Crystal & Space group & Case & Functional & Remark & Result \\
\hline
Cs2Rb2OBr2 & I4/mmm & - & r²SCAN & - & unit-cell parameter a 5.515 Å; c 17.98 Å; ρ 3.720 g/cm3; mean distance to the closest neighbouring atom 3.011 Å; average distance from Br to its 9 nearest neighbors 3.790 Å \\
Al$_2$AuNb & No. 123 & on the lattice of NbRhAl2 & r²SCAN & doubtful & ħω_p,c 5.002 eV \\
Ag$_7$Pd & No. 225 & - & r²SCAN & - & atomic volume 17 Å3/atom \\
MgAs2 & I4122 & on the lattice of CdAs2 & PBEsol & - & theoretical energy gap 0.7 eV \\
CdPb$_6$Se$_7$ & No. 139 & +1% biaxial strain in the (110) plane & HSE06 & - & strain along the (110) plane normal -0.165 % \\
HfNb$_5$ & No. 12 & -1.5% uniaxial strain along [100] & HSE06 & - & theoretical energy gap 0.0 eV \\
PtSSe & No. 12 & -1.2% biaxial strain in the (100) plane & r2SCAN+D3(BJ) & - & lowest ω$_{opt}$(Γ) (< 0 if imaginary) 101.5 1/cm \\
Al2B3N5 & I-4m2 & at 2 GPa & PET-OMat-S (machine-learned potential) & without LO-TO splitting & maximum zone-center phonon frequency (no LO-TO splitting) 1103 1/cm \\
TiSi3C4 & Pmm2 & - & SevenNet-l3i5 (machine-learned potential) & - & atomic volume 11 Å3/atom \\
Ge5Si & I-4m2 & - & TASK & - & theoretical smallest valence-to-conduction band gap at the same k-point 1.073 eV \\
Ba$_5$P$_4$ & No. 64 & +3% biaxial strain in the (001) plane & DD-r2SCANH & - & theoretical smallest valence-to-conduction band gap at the same k-point 1.978 eV \\
Zn$_2$HfMg & No. 225 & - & MACE-MPA-0 (machine-learned potential) & - & lowest ω$_{opt}$(Γ) (< 0 if imaginary) 125.8 1/cm \\
TaV2Ga & P4/mmm & - & HSE06 & - & θ$_D$ from elastic constants 386.8 K \\
Ti$_3$Si$_4$ & No. 139 & - & optPBE-vdW & - & electronic DOS in a window of about ±0.2 eV centered on the Fermi energy 0.975 states/eV per atom \\
CuAu4Sn & C2/m & - & r²SCAN & - & electronic DOS in a window of about ±0.4 eV centered on the Fermi energy 0.298 states/eV per atom; Hill shear modulus 19.66 GPa; E$_{VRH}$ 55.86 GPa; Poisson's ratio from the Hill-averaged bulk and shear moduli 0.420; polycrystalline longitudinal elastic wave velocity v$_l$ 3.069 km/s; transverse acoustic velocity v$_T$ in polycrystalline form 1.138 km/s \\
Ag2PbSiS2Se2 & Fmm2 & - & LDA & - & theoretical smallest valence-to-conduction band gap at the same k-point 0.898 eV \\